Computed values

Nb2Fe3Sn2 in R3m by MACE-MPA-0 (machine-learned potential) → volume 15.7 Å³ per atom
strontium manganese oxide Sr2MnO3 in Immm, orthorhombic by PBEsol → volume 14.2 Å³ per atom